Computed values

## Li4FeSbPo2O12 (space group P1)
r2SCAN results
mean Bader effective charge QB of Li: 0.90 e
mean Bader effective charge QB of Fe: 1.93 e
mean Bader effective charge QB of Sb: 3.09 e
mean Bader effective charge QB of Po: 2.96 e
mean Bader effective charge QB of O: -1.21 e

## Bi₃IrS₆ (space group P2₁/m)
r2SCAN shifted to the HSE06 gap with spin–orbit coupling results
calculated excess of the optical onset over the energy gap: 0.13 eV
direct absorption onset at α = 10 μm⁻¹: 1.67 eV
α_direct at λ = 589 nm: 13 per μm
ideal solar cell efficiency η (thickness L = 0.5 μm, direct absorption): 28.5 %

## La₃Mg₄Al₂ (space group C2/m)
r2SCAN results
partial DOS of La 5d states at EF per eV and La atom: 1.23
partial DOS of La 4f states at EF per eV and La atom: 0.096
partial DOS of Al 3p states at EF per eV and Al atom: 0.59

## CsZn₂HP₂O₈ (space group Cmce)
r2SCAN results
bulk modulus B0: 43 GPa

## SmNiGe (space group Pnma)
r2SCAN results
Ge 4p PDOS per atom integrated over occupied states: 3.1
occupied Ge 4p band center relative to the Fermi level: -2.58 eV

## ZrAl₄C₄ (space group P3̄m1)
r2SCAN results
elastic modulus c11: 369 GPa
elastic modulus c12: 124 GPa
elastic modulus c13: 71.9 GPa
elastic modulus c33: 391 GPa
elastic modulus c44: 125 GPa
elastic modulus c14: 10.3 GPa

## ErNiNpO₆ (space group P3̄1c)
r2SCAN+U shifted to the HSE06 gap results
refractive index perpendicular to the c axis at 589 nm: 2.39
nc(589 nm): 2.23

## RbCaICl2 (space group P4/mmm)
HSE06 results
calculated minimum direct band gap: 5.69 eV
bandgap calculated with spin–orbit coupling (SOC): 5.35 eV
calculated smallest direct gap including spin–orbit coupling (SOC): 5.43 eV

## Li₂HfTiIr₂Sn₂ (space group P4̄m2)
r2SCAN results
n-type DOS effective mass: 1.0 mₑ
conduction band effective density of states Nc at room temperature: 2.6e+19 cm⁻³
energy difference between the first and second conduction bands: 0.24 eV
effective hole mass: 0.76 mₑ
hole DOS mass mdh: 1.4 mₑ
VB effective density of states at room temperature: 4e+19 cm⁻³

## Mg₅Rh₂Au (space group Pbam)
r2SCAN results
E_form: -0.4 eV/atom

## Na2PbF4 (space group Fd-3m)
r2SCAN results
n-type DOS effective mass: 7.4 mₑ
conduction band effective density of states Nc at room temperature: 5e+20 cm⁻³
energy difference between the first and second conduction bands: 0.10 eV
effective hole mass: 5.3 mₑ
hole DOS mass mdh: 22 mₑ
VB effective density of states at room temperature: 2.5e+21 cm⁻³

## FeBAs₂O₆ (space group C2/c)
r2SCAN+U+rVV10 shifted to the HSE06 gap results
direct absorption onset at α = 1 μm⁻¹: 3.26 eV
calculated excess of the optical onset over the energy gap: 0.09 eV
direct absorption onset at α = 10 μm⁻¹: 4.11 eV
α_direct at λ = 589 nm: 0.00 per μm
ideal solar cell efficiency η (thickness L = 0.5 μm, direct absorption): 2.3 %

## Nb3I7Br (space group Cm)
HSE06 results
calculated minimum direct band gap: 1.00 eV

## LaYGaAl (space group F4̄3m)
r2SCAN results
volume: 25 Å³/atom

## Hf₂TiNiPd₃As₄ (space group Pm)
r2SCAN results
partial DOS of Hf 5d states at EF per eV and Hf atom: 0.11
partial DOS of Ti 3d states at EF per eV and Ti atom: 0.22
partial DOS of Ni 3d states at EF per eV and Ni atom: 0.099
partial DOS of Pd 4d states at EF per eV and Pd atom: 0.054
partial DOS of As 4s states at EF per eV and As atom: 0.003
partial DOS of As 4p states at EF per eV and As atom: 0.057

## GaPoI (space group Pnnm)
r2SCAN+rVV10 results
calculated smallest direct gap including spin–orbit coupling (SOC): 0.92 eV